Calculated properties

We ran r²SCAN on Ir3Al5 in C2/c and found that its density is 10.13 g/cm³, its energy above competing phases is 126 meV/atom, its cohesive energy is 5.71 eV/atom and its states at Fermi level is 0.18 per eV per atom.

We ran HSEsol on K7Ca8Bi8MgCl48 in P1 and found that its density is 2.96 g/cm³ and its energy above competing phases is 33 meV/atom.